Computed values

[phonons alone in r²SCAN, at 300 K] CsCl-type OsHf: electron mean free path at 300 K = 81.7 nm
[phonons alone in PBEsol, at 300 K] Ga2Nb2C (space group R-3m): electron mean free path at 300 K = 3.3 nm
[phonons alone in PBEsol, at 300 K] Mg2CaSi2 (space group P4/mmm): electron mean free path at 300 K = 15.7 nm
[phonons alone in PBEsol, at 300 K] rammelsbergite (nickel diarsenide): electron mean free path at 300 K = 10.3 nm
[phonons alone in r²SCAN, at 300 K] BaAu2H (space group Imm2): electron mean free path at 300 K = 14.7 nm
[phonons alone in PBEsol, at 300 K] PtTe (space group R-3m): electron mean free path at 300 K = 5.7 nm
[phonons alone in PBEsol, at 300 K] Ni2CeBaP2 (space group P-3m1): electron mean free path at 300 K = 6.5 nm
[phonons alone in PBEsol, at 300 K] LiAuSn (space group P63/mmc): electron mean free path at 300 K = 8.6 nm
[phonons alone in PBEsol, at 300 K] HfNbN2 (space group P63/mmc): electron mean free path at 300 K = 2.3 nm
[phonons alone in PBEsol, at 300 K] Ni2BaGe (space group Pmmn): electron mean free path at 300 K = 9.5 nm
[phonons alone in r²SCAN, at 300 K] rock-salt ScSe (space group Fm-3m): electron mean free path at 300 K = 1.7 nm
[phonons alone in PBEsol, at 300 K] Pd2SrP2 (space group P4/mmm): electron mean free path at 300 K = 10.0 nm
[phonons alone in PBEsol, at 300 K] In3La (space group Pm-3m): electron mean free path at 300 K = 8.4 nm
[phonons alone in PBEsol, at 300 K] Ca5N (space group P-3m1): electron mean free path at 300 K = 17.2 nm
[phonons alone in PBEsol, at 300 K] CuHfSi2 (space group P4/nmm): electron mean free path at 300 K = 8.5 nm
[phonons alone in PBEsol, at 300 K] Sc2PbTe (space group P-6m2): electron mean free path at 300 K = 6.3 nm
[phonons alone in PBEsol, at 300 K] YbCoIn5 (space group P4/mmm): electron mean free path at 300 K = 13.9 nm
[phonons alone in PBEsol, at 300 K] CoMgSi (space group P4/nmm): electron mean free path at 300 K = 10.4 nm
[phonons alone in PBEsol, at 300 K] AlAgNa (space group Cmcm): electron mean free path at 300 K = 15.5 nm
[phonons alone in PBEsol, at 300 K] IrRhCa (space group Imma): electron mean free path at 300 K = 2.6 nm
[phonons alone in PBEsol, at 300 K] Al2GaV (space group I4/mmm): electron mean free path at 300 K = 32.0 nm
[phonons alone in r²SCAN, at 300 K] MoNbN (space group P4/nmm): electron mean free path at 300 K = 12.5 nm
[phonons alone in PBEsol, at 300 K] BeAu2 (space group I4/mmm): electron mean free path at 300 K = 13.3 nm
[phonons alone in PBEsol, at 300 K] Pt2Al3 (space group P-3m1): electron mean free path at 300 K = 29.8 nm
[phonons alone in PBEsol, at 300 K] Ru2NaP2 (space group I4/mmm): electron mean free path at 300 K = 5.8 nm
[phonons alone in PBEsol, at 300 K] Ca2MgCd (space group P4/mmm): electron mean free path at 300 K = 10.0 nm
[phonons alone in PBEsol, at 300 K] Y2Pt3Ga (space group R-3m): electron mean free path at 300 K = 7.1 nm
[phonons alone in PBEsol, at 300 K] ZnCu2Pd (space group P4/mmm): electron mean free path at 300 K = 31.6 nm
[phonons alone in PBEsol, at 300 K] NiYbPH (space group P4/nmm): electron mean free path at 300 K = 6.2 nm
[phonons alone in PBEsol, at 300 K] AlRh2Mg (space group Fm-3m): electron mean free path at 300 K = 39.6 nm
[phonons alone in PBEsol, at 300 K] SnThSe (space group I4/mmm): electron mean free path at 300 K = 17.5 nm
[phonons alone in PBEsol, at 300 K] CaYNiH5 (space group I4mm): electron mean free path at 300 K = 30.8 nm